LiB6C (Amm2); DD-r²SCANH; computed band gap: 2.20 eV
Ti4PdZnGa10 (Pmmm); r2SCAN; formation energy: -0.43 eV per atom
Ba8SiO6 (I4/mmm), (101) surface; r2SCAN; surface energy: 0.45 J/m²
Hf2MnIr (Fm-3m), (111) surface, no spin; r2SCAN; surface energy: 2.89 J/m²
CuZn2InTe2Se2 (11-1) surface (C2); r²SCAN+rVV10; surface energy: 0.50 J/m²
InSnNb2S4 (Pmm2); r²SCAN+rVV10; magnetic moment: 0.00 μB per atom
LiInSiO4 (101) surface (Pnma); r2SCAN; surface energy: 1.08 J/m²
RhGaAl (F-43m); r2SCAN; density: 6.69 g/cm³; cohesive energy: 4.56 eV/atom; states at Fermi level: 0.465 per eV per atom
Rb2SnO2 (P212121); r2SCAN; formation energy: -1.52 eV per atom
Al4Si3O12 (P-1); HSE06; computed band gap: 7.32 eV
Sb2Se3 (diantimony triselenide) (P21/c); HSE06; computed band gap: 1.46 eV; vs expt.: Sb2Se3 (phase not stated): band gap 1.2 eV (direct, approximate value)
GaTiF7 (Imma); r2SCAN; magnetic moment: 0.00 μB per atom
Te2SO7 (Pmn21); r²SCAN+rVV10; exfoliation energy: 45.6 meV/Å²; exfoliation energy without the dispersion term: 29.4 meV/Å²
RbScAl4CTeSe5 (Cm); r²SCAN+rVV10; computed band gap: 1.70 eV
Mg3B4 (R-3m); revTPSS; volume: 11.2 Å³ per atom
Ti3WC4 (P63/mmc); PBEsol; magnetic moment: 0.00 μB per atom